Simulation summary

At the DSH level, the neutral Va_In defect (site 2 of 3) in ordered Sc0.375In0.375Ga0.25N [Cm, no. 8] (48-atom cell) (remark: doubtful: the moment doesn't fit the electron count, so bands are partly filled on this k-mesh) shows a calculated largest energy gap near the Fermi level of 0.912 eV, a calculated E_LUMO − E_HOMO of 0.000 eV, a total spin magnetic moment of the cell of 2 Bohr magnetons and a maximum local spin moment of 0.600 Bohr magnetons.